At the hybrid DFT (HSE06) level, the (W_{In} + V_{In}) complex in monoclinic indium gallium zinc oxide in No. 10 (Ga and Zn ordered in rows, charge +2, spin 1, on the In site with 6 O at a mean 2.19 Å and the In site with 6 O at a mean 2.19 Å, about C2 symmetry, nucleus: In with 6 O at 2.11 to 2.22 Å, 2.22 Å from the atom with the most spin, mean of 2 alike) (remark: the isotropic part lacks core polarization) shows an indium-115 isotropic HFC constant of -41.3 MHz and an anisotropic ¹¹⁵In hyperfine interaction constant b (A∥ = a + 2b) of -1.12 MHz.